First-principles data

AuCu$_{4}$Si (C2/m) was studied in MS-B86bl, where its density of states within about 0.4 eV of the Fermi energy equals 0.335 states/eV per atom.
The neutral H interstitial in Zr$_{4}$C$_{3}$Si (P6$_{3}$/mmc) (64-atom simulation cell) was studied in LDA (remark: doubtful), where its density of states within about 0.4 eV of the Fermi energy equals 0.218 states/eV per atom.